Calculated properties

In<sub>7</sub>As<sub>3</sub>Sb<sub>4</sub> (space group R3m) | r2SCAN (remark: without LO-TO splitting) | top zone-centre optical mode: 212 cm⁻¹
LaAu4In (space group F-43m), on the lattice of LaCu4In | PBEsol (remark: without LO-TO splitting) | top zone-centre optical mode: 331 cm⁻¹
SnGe<sub>2</sub>Te<sub>3</sub> (space group Cm) | rev-vdW-DF2 (remark: without LO-TO splitting) | top zone-centre optical mode: 147 cm⁻¹
Al<sub>4</sub>GeO<sub>8</sub> (space group C2/m), uniaxial strain ε = +2% along [100] | PBEsol (remark: without LO-TO splitting) | top zone-centre optical mode: 878 cm⁻¹